DFT results

The neutral point defect Y_Bi in tetragonal Y5Bi4Te [I4/m, no. 87] (30-atom supercell, elemental reference states) was studied in HSE06 (remark: doubtful: it includes the strain energy of another functional's geometry), where its energy of formation equals 5.33 eV.
The neutral point defect Mg_In (4-fold site) in rhombohedral MgSnIn4Se8 [R3m, no. 160] (28-atom supercell, elemental reference states) was studied in SevenNet-0 (machine-learned potential), where its energy of formation equals -1.22 eV.
Within LDA, the neutral point defect Te_i in orthorhombic Pb2SeTe [Pmm2, no. 25] (32-atom supercell, elemental reference states) is found to have an energy of formation of 1.81 eV.
Within WC, the neutral point defect V_Cd (site 1 of 4) in orthorhombic Cd8STe7 [Amm2, no. 38] (32-atom supercell, elemental reference states) (remark: doubtful: it includes the strain energy of another functional's geometry) is found to have an energy of formation of 2.48 eV.
Within HSE06+D3(BJ), the neutral point defect Pt_i in trigonal TiPt4Se10 [P-3m1, no. 164] (45-atom supercell, elemental reference states) (remark: doubtful: it includes the strain energy of another functional's geometry) is found to have an energy of formation of 0.49 eV.
The neutral point defect Cu_i in monoclinic BaSe2O5 [C2/c, no. 15] (32-atom supercell, elemental reference states) was studied in r2SCAN+D4 (remark: doubtful: it includes the strain energy of another functional's geometry), where its energy of formation equals 1.51 eV.
The neutral point defect Sb_i in tetragonal LaNiSb2 [P4/nmm, no. 129] (32-atom supercell, elemental reference states) was studied in BEEF-vdW (remark: doubtful: it includes the strain energy of another functional's geometry), where its energy of formation equals 2.34 eV.
The neutral point defect V_N (next to 1 Al, 2 Ga and 1 In) in tetragonal InGa5Al2N8 [P-4m2, no. 115] (32-atom supercell, elemental reference states) was studied in r2SCAN+D4, where its energy of formation equals 3.99 eV.
The neutral point defect Mo_Co (site 3 of 4) in tetragonal TaNb2MoCo12 [I4mm, no. 107] (32-atom supercell, elemental reference states) was studied in HSE06 (remark: doubtful: it includes the strain energy of another functional's geometry), where its energy of formation equals 0.69 eV.
The neutral point defect V_Al (next to 3 Ni and 3 Pd) in trigonal Zr2Pd3NiAl2 [P3m1, no. 156] (32-atom supercell, elemental reference states) was studied in PBEsol, where its energy of formation equals 3.03 eV.
Within MACE-MPA-0 (machine-learned potential), the neutral point defect V_Sc (16-fold site) in monoclinic Sc3Cu2Al7 [C2/m, no. 12] (36-atom supercell, elemental reference states) is found to have an energy of formation of 2.59 eV.
Within r2SCAN+rVV10, the neutral point defect Mg_Ga in rhombohedral Mg2Ga3AlO8 [R3m, no. 160] (28-atom supercell, elemental reference states) is found to have an energy of formation of 0.80 eV.